- tetragonal perovskite BaTiO$_3$, As substituting for Ti, each chemical potential set to the energy per atom of the pure element: rev-vdW-DF2 with HSE06 band edges (remark: the perfect host is probably unstable at 0 K; not checked against measurements) ΔH$_f$ (E$_F$ = E$_{VBM}$ + E$_g$/2) 5.98 eV, defect charge state q (E$_F$ at midgap) 1 e
- the reaction Al(N(CH3)2)(dmap)* → Al(dmap)* + N(CH3)2* on Al-terminated θ-CuAl2(001), dmap: 1-dimethylamino-2-propoxide: optB88-vdW//rev-vdW-DF2 (remark: the same calculation in rev-vdW-DF2 missed its lab check; the saddle has no imaginary mode on a rigid slab) transition-state energy relative to the adsorbed reactant 0.72 eV
- amorphous MoO$_3$ slab with a surface OH density of 4.1 per nm², modeling the native oxide on molybdenum, reaction Ru(EtCp)(NC4H4) → C11H12NRu* + H* (by C-H scission; Ru(EtCp)(NC4H4) = (ethylcyclopentadienyl)(pyrrolyl)ruthenium), at a gas pressure of 10 Pa, in a 1.46 nm² simulation cell: transition-state theory on rev-vdW-DF2//r2SCAN+rVV10 (remark: this method missed its lab check on sticking probabilities; an upper limit; from a constrained structure, not a true saddle; its electronic state is in doubt; one patch of a glass that a learned potential made; with estimated vibrations) log10 of the surface reaction rate constant relative to the adsorbed state, k in s⁻¹, T = 250 °C -14.4
- ScAl$_7$N$_8$ (space group #8), Si substituting for Sc, alloy with ordered site occupancies: DD-RSH-CAM (remark: this method missed its lab check on levels) E$_{ZPL}$ (hole capture, initial charge 0) 5.85 eV, reorganization energy for hole capture by the q = 0 defect 1.05 eV, average phonon energy ⟨ħω⟩ for hole trapping at a defect of charge 0 74 meV, Huang–Rhys factor (lower bound) for hole capture in the 0 charge state 14.1, classical energy barrier for hole capture by multiphonon emission at charge 0 5.48 eV, luminescence peak if a centre of charge 0 captures a hole radiatively 4.80 eV
- the gas-phase ion-pair formation e⁻ + C2F5CH=CH2 → CH2CHCF2⁺ + CF3⁻ + e⁻, parent molecule: 3,3,4,4,4-pentafluoro-1-butene: PBE0-D3(BJ)//ωB97X-D3(BJ) (remark: not checked against measurements) 0 K thermochemical limit for the reaction 9.53 eV
- IrAl (space group #221), chlorine atoms randomly occupying iridium lattice sites, defect-to-lattice-site ratio 2.8:100, corresponding to 6% of the iridium positions: PBEsol (remark: many defects may have changed form on relaxing) root mean square deviation (RMSD) of atomic positions from the lattice sites 0.13 Å, largest principal strain against the perfect crystal at equal volume (in any cell, uncertain by up to 2 points) 0.8 %
- dissociative electron attachment to gas-phase AsO yielding O⁻ and As: PBE0-D3(BJ)//ωB97X-D3(BJ) (remark: not checked against measurements) 0 K thermochemical limit for the reaction 3.36 eV
- Hf$_{0.5}$Zr$_{0.5}$O$_2$ in the polar orthorhombic Pca2_1 phase, coherent with the (111) plane of the polar phase at -3% biaxial strain, in its own most stable orientation, one SQS supercell (Hf$_{16}$Zr$_{16}$O$_{64}$): r2SCAN+rVV10 volume per cation 32.34 Å^3, (σ$_{xx}$ + σ$_{yy}$)/2 with z along the plane normal, tensile positive -13.7 GPa
- In-terminated InAs(001)/Al$_2$O$_3$ heterostructure, In atom (bonded to 1 H at 1.80 Å, 2 O at 2.23 to 2.39 Å and 2 As at 2.59 to 2.63 Å; 1.0 Å into the InAs from the interface) in a stack: HSE06 ΔSCF (remark: atoms' shifts narrowly missed their lab check; one small model of the interface) In 3d BE shift (reference: mean peak position inside the InAs) -0.17 eV
- HfO$_2$ (polar orthorhombic Pca2₁) doped with Y on 6.25% of the cation sublattice and charge-balanced by vacancies on 1.56% of O sites, (111) thin film under +3% biaxial strain, one quasirandom Hf$_{30}$Y$_2$O$_{63}$ supercell: r2SCAN+rVV10 (remark: not checked against measurements) ε$_r$^S (static, mean) 26.9, out-of-plane static dielectric constant at fixed strain 24.7, direction-averaged optical permittivity 4.64, static dielectric tensor component ε$_{11}$ at fixed strain, with 1 along the long axis a 20.5, constant-strain static dielectric constant, b-axis component 28.1, low-frequency dielectric constant along [001], the polar axis, at constant strain 32.3
- B diffusion along the Σ3(111)[1$\bar{1}$0] symmetric tilt GB in bcc Mo: RPBE (remark: the same calculation in r2SCAN missed its lab check) E$_m$ of interstitial B along [1$\bar{1}$0] 1.75 eV, E$_m$ of interstitial B along [11$\bar{2}$] 1.79 eV
- bare W(110), S atom (bonded to 4 W of the surface) of reacted H2S (split into S (on W) and 2 × H (on W)), coverage 0.88 per nm²: r2SCAN ΔSCF on r2SCAN+rVV10 geometries (remark: its lab check passed, but had no case like this; other products may be lower) S 2p3/2 core-level binding energy (CLBE, Fermi-level reference, aligned to one measured peak) 161.85 eV